{"compound": "CdIn2GeN4", "space_group": "Cmc2_1, #36", "method": "DD-r²SCANH with spin-orbit coupling", "calculated bandgap [eV]": 1.05}